First-principles data

1. Al4Ir5Mo (space group P4/mmm), (101) surface, 5.7 Å thick layer: PET-MAD-S 1.6 (machine-learned potential) surface energy γ 2.9 J/m²
2. Br6Cs2TiTl (space group I4/mmm), Se-for-Br substitution (Se_Br), 1 in every 18 substituted: PBEsol+DMFT highest long-lived on-site d-electron moment in the paramagnetic (PM) phase 1.016 Bohr magnetons, maximum instantaneous local moment of a d shell 1.477 Bohr magnetons
3. Te2V3 (space group I4/mmm): rVV10 stiffness matrix element C33 68.38 GPa, stiffness matrix element C44 9.73 GPa, Poisson's ratio (Hill) 0.307
4. In3N2P (space group P1), Ge substituting for N (site 3 of 4), 1 in 8: MS0 (remark: doubtful: it includes the strain energy of another functional's geometry) substitutional energy 0.8 eV
5. Fe3Ge2Pb (space group P6/mmm): PET-OMat-S (machine-learned potential) ΔHf 0.0 eV per atom
6. AgAl (space group Fd-3m), (001) surface, 4.0 Å film: r2SCAN (remark: doubtful: the k-mesh, or the interpolation on it, may be too coarse) N(E) within ~0.2 eV of EF 0.409 states/eV per atom
7. Al4CoNi3 (space group C2/m), Pt-for-Co substitution (Pt_Co), 1 in every 4 substituted: r2SCAN N(E) within ~0.4 eV of EF 0.388 states/eV per atom, spin polarization near EF -10.61 %, net spin magnetic moment per cell 3.98 Bohr magnetons, largest local magnetic moment (spin contribution) 1.147 Bohr magnetons
8. α-cristobalite GeO2 (space group P4_12_12): LDA (remark: doubtful: it includes the strain energy of another functional's geometry) ΔHf -1.9 eV per atom; vs expt.: GeO2 (phase not stated): formation enthalpy -580 kJ/mol, or -2.004 eV/atom (298 K)
9. CoGa3Ti2 (space group P6_3/mmc), (10-10) surface, 4.3 Å thick layer: LDA (remark: doubtful: it includes the strain energy of another functional's geometry) surface energy γ 1.9 J/m²
10. CoGeNiZn (space group F-43m), (110) surface, 6.0 Å thick layer: r2SCAN+rVV10 (remark: doubtful) net spin moment 0.3 Bohr magnetons per atom
11. AsGa3In2Sb4 (space group Imm2), (010) surface, 8.8 Å thick layer: LDA conduction band minimum below the vacuum level 4.3 eV
12. BeTi (space group Pm-3m), neutral Ti vacancy (V_Ti), 64-atom host supercell, Be-rich regime: r2SCAN (remark: doubtful) E_form 2.5 eV
13. Hf2SnS6 (space group P-31m), sheet, 3 layers: HSE12s IP 7.3 eV
14. Ca5S4Se (space group C2/m), (100) surface, 11.6 Å thick layer: MS1 conduction band minimum below the vacuum level 2.5 eV
15. AlAu4 (space group I4/m), (100) surface, 10.8 Å thick layer: r2SCAN avg. NN distance rNN 2.606 angstrom, slab thickness between the outermost nuclei 10.22 angstrom, separation of the closest pair of atoms 2.516 angstrom
16. C2SbSnZr4 (space group P-6m2), (11-20) surface, 6.7 Å thick layer: HSE06 N(E) within ~0.2 eV of EF 0.448 states/eV per atom
17. Ca2GeZn3 (space group Pmc2_1), (110) surface, 7.6 Å thick layer: BEEF-vdW calculated E_gap 0.0 eV
18. CsScHgF6 (space group P312), neutral Ne interstitial, 27-atom cell: r2SCAN maximum change in position of a host atom 0.024 angstrom
19. ORa (space group Fm-3m), La-for-Ra substitution (La_Ra), 1 in every 16 substituted: HSE06 calculated largest gap near EF 3.061 eV, calculated E_LUMO − E_HOMO 0.000 eV
20. NaCl-type SbU, neutral interstitial Sb (Sb_i), periodic cell with 32 atoms: PBEsol (remark: doubtful) net spin magnetic moment per cell 41.13 Bohr magnetons
21. Cd5SSe2Te2 (space group Cm): Stillinger-Weber (force field) wavenumber of the lowest-lying optical phonon at the Brillouin zone centre (negative if imaginary) 62.64 1/cm
22. TiMnRhGe (space group F-43m): PBEsol average volume per atom 13 A^3/atom
23. Bi5SbSe2Te7 (space group P1), P-for-Se substitution (P_Se) (next to 6 Bi), 1 in every 4 substituted: SCAN+rVV10 substitutional energy 1.6 eV
24. FeNi3Pt4 (space group I4/mmm): EAM (force field) arithmetic mean of the Voigt and Reuss shear moduli 54.86 GPa, polycrystalline Young's modulus (Hill) 151.6 GPa, stiffness matrix element C11 274.1 GPa, stiffness matrix element C12 183.5 GPa, stiffness matrix element C13 196.4 GPa, stiffness matrix element C33 225.4 GPa